DFT-PBEsol predicts that Dy2CdGe2 (P4/mbm, no. 127) has a bulk modulus B of 85 GPa.

r2SCAN+U predicts that Fe5F18 (P-31m, no. 162) has a bulk modulus B of 29 GPa.

DFT (r2SCAN) predicts that Sc2WC3 (C2/m, no. 12) has a bulk modulus B of 210 GPa.

r2SCAN+rVV10 predicts that ZnB2Se4 (I-4, no. 82) has a bulk modulus B of 74 GPa.

DFT (r2SCAN) predicts that BaSr3Hf4Ge4O20 (P2, no. 3) has a bulk modulus B of 113 GPa.

DFT (r2SCAN) predicts that Cr2ZrVO6 (P-31c, no. 163) has a bulk modulus B of 225 GPa.

r2SCAN+rVV10 gives Hg3As4O8 (P21/c, no. 14) a bulk modulus B of 32 GPa.

r2SCAN+D4 predicts that ZrNb2 (P63/mmc) has a bulk modulus B of 146 GPa.

DFT (r2SCAN) gives HfTi4InGaC3 (R3m) a bulk modulus B of 153 GPa.

DFT (r2SCAN) gives Fe5Pd7Se8 (Pm) a bulk modulus B of 92 GPa.

DFT (r2SCAN) gives LaY3BiTe3 (Pm-3m, no. 221) a bulk modulus B of 62 GPa.

DFT (r2SCAN) predicts that YAgOTe (P4/nmm, no. 129) has a bulk modulus B of 77 GPa.